Q: What does rev-vdW-DF2 give for BH₃* dissociation to BH₂* + H* on B/Rh(211) with 10.3 B atoms/nm² (surface cell area 1.07 nm²) (remark: this method missed its lab check on clean surfaces' barriers)?
A: The activation barrier from the adsorbed reactant is 0.32 eV, the reverse activation barrier from the separately adsorbed products is 0.71 eV, the energy of the transition state relative to the gas-phase reactant is -2.31 eV and the energy of the transition state less that on the clean surface, both relative to the gas is 0.21 eV.

Task: estimate the r2SCAN+rVV10//rev-vdW-DF2 result for the CHCHCHCHC* → CCHCHCHC* + H* step on the (101) face of Al/Cu-terminated θ-CuAl₂ (remark: not checked against measurements).
Answer: reaction energy (each species adsorbed separately) 0.19 eV

Q: What does ωB97M-V/C-PCM//B3LYP-D4 give for the aqueous cleavage of the Si-Si bond of Si(OH)3-SiF3 (a cluster model of silicon) by HF2⁻ (3 further explicit waters, etchant at 1 mol/L, associative path) (remark: this method missed its lab check)?
A: The Gibbs energy barrier at 25 °C (largest rise from the reactants or any minimum reached first) is 22.9 kJ/mol and the log10 of the Eyring rate per bond in s⁻¹ (25 °C, 1 mol/L of etchant) is 8.8.

Q: What does r²SCAN give for polar orthorhombic (Pca21) ZrO2 ((011) film at 0% biaxial strain, uniform polarization reversal with oxygen crossing the cation planes, through Pbcm) (remark: the same calculation in r2SCAN+rVV10 missed its lab check; real films switch at far lower fields)?
A: The intrinsic coercive field from the path's steepest slope (forward) is 14.7 MV/cm and the intrinsic coercive field from the path's steepest slope (backward) is 14.7 MV/cm.

Q: What does TASK on r2SCAN geometries give for anatase TiO₂ (I41/amd) with Ge/(Ge+Ti) = 6.25% (1.8×10²¹ cm⁻³) (periodic dopants in the neutral charge state, lattice vectors of the r2SCAN-relaxed undoped host, spin-orbit effects omitted) (remark: not checked against measurements)?
A: The dopant scattering potential for electrons (rms matrix element times cell volume, between states 0.66 Å⁻¹ apart and 0.12 eV from the band edge) is 38 eV Å³.

Task: estimate the PBEsol ΔSCF on r2SCAN+rVV10 geometries result for a surface Ga atom (bonded to 3 O, and to F of the adsorbate; 0.1 Å below the adsorbate-free surface's top heavy atom) beside reacted SiF4 (split into F3Si (on Ga and O) and F (on Ga)) on bare β-Ga₂O₃ (010) surface (adsorbate coverage of 0.73 per nm²) (remark: its lab check passed, but had no case like this; the surface is metastable, as it has a lower form; other products may be lower).
Answer: core-level Ga 2p3/2 binding-energy shift (relative to the substrate's own line) 0.18 eV

Q: What does ωB97M-V/SMD//B3LYP-D4 give for aqueous-phase scission of the silicon–oxygen bond in Si(OH)₃-OSi(OH)₃ (a molecular model for SiO₂) by H₃PO₄ (4 additional explicit H₂O, etchant at 1 mol L⁻¹, associative reaction path) (remark: this method missed its lab check)?
A: The Gibbs energy barrier at 25 °C (largest rise from the reactants or any minimum reached first) is 75.0 kJ/mol, the log10 of the Eyring rate per bond in s⁻¹ (25 °C, 1 mol/L of etchant) is -0.3 and the log10 of the second-order Eyring rate constant per bond in L mol⁻¹ s⁻¹ (25 °C, dilute limit) is -0.3.

Q: What does PBEsol ΔSCF on HSE06 geometries give for a Ga atom (bonded to 4 O at 1.85 to 1.92 Å; 4.8 Å from the defect's centre; 1.2 Å into the amorphous In3GaZn2O8 from the interface) at an O vacancy with added H (charge +3; 1.2 Å into the amorphous In3GaZn2O8 from the interface) in a stack of a-Al₂O₃-coated a-In₃GaZn₂O₈ (remark: atoms' shifts narrowly missed their lab check; one small model of the interface; includes a wider rearrangement of the stack; atoms move off their sites; the passivant doesn't stay bonded at the defect)?
A: The core-level Ga 2p binding-energy shift (relative to the mean line inside the amorphous In3GaZn2O8 without the defect) is 0.55 eV, the initial-state part of the Ga 2p shift (relative to the mean line inside the amorphous In3GaZn2O8 without the defect) is 0.58 eV and the final-state (screening) part of the Ga 2p shift (relative to the mean line inside the amorphous In3GaZn2O8 without the defect) is -0.03 eV.

Task: estimate the r2SCAN-D4/SMD//B3LYP-D4 result for the reaction in which Br₂ oxidizes the Si-Si bond of the silicon model cluster Si(SiH₃)(OH)₂-SiH₃ in water (oxidation in a single elementary step, 1 molar etchant, 3 more waters included explicitly) (remark: this method missed its lab check; the change with temperature is unreliable).
Answer: log10 of the Eyring rate per bond in s⁻¹ (80 °C, 1 mol/L of etchant) 6.3

Task: estimate the r2SCAN ΔSCF on r2SCAN+rVV10 geometries result for a Si atom (bonded to 3 H, and to O of the surface) of intact adsorbed SiH3Cl on clean (0001)-oriented α-Al₂O₃ surface (adsorbate coverage of 0.73 per nm²) (remark: its lab check passed, but had no case like this; partly dissociated, with a bond stretched by over 18%; at best metastable, as a reacted form is lower; a bond of the surface opens).
Answer: core-level Si 2p3/2 binding energy (from the vacuum level of the adsorbate-free surface, calibrated to one measured line) 107.52 eV

Task: estimate the r2SCAN+rVV10 result for α-In₂Se₃-type Al₂Se₂Te QL, atomic order Se-Al-Se-Al-Te (bottom first) (polarization-flipped form with the fourfold metal on top, at the lattice of the polar form with the fourfold metal at the bottom) (remark: not checked against measurements).
Answer: shortest Al-Se distance (Al with 6 neighbors) 2.52 Å, longest Al-Se distance (Al with 6 neighbors) 2.73 Å, Al-Se distance (Al with 4 neighbors) 2.31 Å and Al-Te distance (Al with 4 neighbors) 2.61 Å

Task: estimate the RPBE//rev-vdW-DF2 result for the reaction Al(CH3CH(CH2)CH3)2I* → Al(CH3CH(CH2)CH3)I* + CH3CH(CH2)CH3* on Al/Cu-terminated η2-CuAl(001) (axes b < c < a) (remark: this method puts whole depositions too far uphill).
Answer: reaction energy (each species adsorbed separately) -0.38 eV

Task: estimate the r2SCAN on HSE06 geometries result for Mn_{Ga}-B_{Ga} in gallium nitride (charge +2, spin 1, about Cs symmetry, nucleus: Ga with 4 N at 1.92 to 2.00 Å, 3.16 Å from the atom with the most spin, mean of 2 alike).
Answer: quadrupole coupling eQVzz/h of ⁶⁹Ga 26.6 MHz and net spin on the atom (in its Voronoi cell) 0.011 electrons

Task: estimate the LAK on r2SCAN geometries result for a hydroxyl's O at interstitial H (charge +1) in amorphous indium gallium oxide with an atomic In:Ga ratio of 1:2 (remark: such values missed their lab check; a learned potential made the glass; some sites aren't minima in HSE06; some sites include a lasting rearrangement of the glass).
Answer: size of the quadrupole coupling C_Q of ¹⁷O (mean over 32 sites) 5.75 MHz, size of the quadrupole coupling C_Q of ¹⁷O (lowest of 32 sites) 3.26 MHz, size of the quadrupole coupling C_Q of ¹⁷O (highest of 32 sites) 7.94 MHz, scatter (1σ) of the size of the quadrupole coupling C_Q of ¹⁷O (over 32 sites) 1.14 MHz, size of the quadrupole coupling C_Q of ¹⁷O (mean over the 7 sites where it's bonded to 2 Ga) 6.38 MHz and size of the quadrupole coupling C_Q of ¹⁷O (mean over the 7 sites where it's bonded to 2 In and 1 Ga) 4.58 MHz

Task: estimate the rev-vdW-DF2 result for the surface reaction Al(CH₃)₃* + ZrBr₄* → Al(CH₃)₃Br* + ZrBr₃* on Al-terminated D0_23-ZrAl₃(110) (remark: this method missed its lab check; close to its periodic image, so may depend on the cell's size).
Answer: activation barrier from the separately adsorbed reactants 1.60 eV

Task: estimate the RPBE//rev-vdW-DF2 result for the reaction Al(CH3)2Cl* → Al(CH3)Cl* + CH3* on Al-terminated γ-TiAl(110) precovered with 8.8 CH3 per nm² (surface cell area 1.37 nm²) (remark: the surface itself rearranges; the layer rearranges into a lower form than its reference; an adsorbed state may be short-lived; the layer has a lower arrangement that the search missed; the barrier may be too high, as the path starts above the reactants' lowest state; the saddle has no imaginary mode on a rigid slab; counts from the reactant's rearranged layer; the top may be too high, as its layer is in a higher form than the reactant's; the search may have missed a lower arrangement of the layer; may include a further rebuilding of the surface; the layer is metastable; DFT didn't follow the whole path; the reactant is unbound in this method, so this means little).
Answer: activation barrier from the adsorbed reactant 0.52 eV

Task: estimate the r2SCAN+rVV10//rev-vdW-DF2 result for HCHO(ad) → HCO(ad) + H(ad) on Cp/Ru(0001) (Cp precoverage 1.9 × 10¹⁴ cm⁻²) (surface cell area 1.59 nm²) (remark: the same calculation in rev-vdW-DF2 missed its lab check on clean surfaces' barriers; a reactant or product has no intact minimum).
Answer: activation barrier from the adsorbed reactant 0.23 eV

Q: What does r2SCAN-D4/SMD//B3LYP-D4 with 12 explicit outer waters give for the deprotonation of [CeF₃(H₂O)₄] to [CeF₃(OH)(H₂O)₃]⁻ and H⁺ in aqueous solution (remark: the same calculation in ωB97M-V/SMD missed its lab check; the method's mean absolute error on like measurements is 2.6 log units; Ce's f orbital was held fixed, which can move it by several kJ/mol)?
A: The pKa at 25 °C is 9.9.

Q: What does transition-state theory on r2SCAN+rVV10 give for the reaction Si-C + HCl → Si-Cl + H-C of one molecule with one Si-C bond in H-free amorphous silicon oxycarbide with 9 at.% C (Si₄₂C₁₀O₆₄ model) (one representative site: d(Si–C) = 1.89 Å, attacked Si neighbors 2 O + 2 C, leaving C neighbors 4 Si, ∠Si–C–Si = 82°, 112°, 120° from this bond) (remark: not checked against measurements; the glass is a bond-switching model; no tunnelling or back reaction)?
A: The log10 of the prefactor in s⁻¹ (including the zero-point term, 900 °C) is 12.1.

Q: What does rev-vdW-DF2 give for Nb adatom on free-standing monolayer 2H-WS₂ (remark: the same atoms are lower as another defect; not checked against measurements)?
A: The binding energy of the free neutral atom to the sheet (positive if bound) is 2.44 eV.

Q: What does transition-state theory on r2SCAN+rVV10 with rev-vdW-DF2's prefactor give for a single Ga adatom on θ-TaN(0001) where NH fills every position of the next N (remark: this method missed its lab check on barriers; the slab's magnetism may be an artefact; an idealized termination)?
A: The rate per path of hopping in the easiest direction (25 °C) is 1.1e+09 s⁻¹, the rate per path of hopping in the easiest direction (100 °C) is 5.1e+09 s⁻¹, the rate per path of hopping in the easiest direction (250 °C) is 3.1e+10 s⁻¹ and the rate per path of hopping in the easiest direction (400 °C) is 8.3e+10 s⁻¹.

Task: estimate the HSE result for Cuᵢ-Zr_{Hf} in monoclinic hafnium oxide (P2₁/c, #14) (charge 0, spin 1/2, about C1 symmetry, nucleus: Cu with 3 O at 1.95 to 2.19 Å, 1 Zr at 2.55 Å and 3 Hf at 2.63 to 2.74 Å, part of the defect, 2.55 Å from the atom with the most spin) (remark: transition-metal guests' couplings missed their lab check; this charge is never the stable one).
Answer: principal ⁶³Cu hyperfine value (smallest in size) 1768 MHz, principal ⁶³Cu hyperfine value (middle in size) 1817 MHz, principal ⁶³Cu hyperfine value (largest in size) 1918 MHz and core-polarization part of the isotropic ⁶³Cu hyperfine coupling 7.02 MHz

Q: What does ωB97M-V//ωB97X-D3(BJ) give for the gas-phase ion-pair formation e⁻ + Zr(NH2)(NMe2) → Zr(NH2)⁻ + NMe2⁺ (rearranged) + e⁻ (remark: not checked against measurements; a ground state's spin is unsure; spin-contaminated)?
A: The thermochemical threshold energy at 0 K is 9.04 eV.

Task: estimate the B3LYP-D4/C-PCM result for the second transition state in the aqueous cleavage of the Ge-O bond of Ge(OH)3-OH by water (3 further explicit waters, in pure water, associative path; at this point: 2 H transfers).
Answer: Ge-O distance (bond to the leaving group) 1.841 Å and magnitude of the imaginary frequency 627 cm-1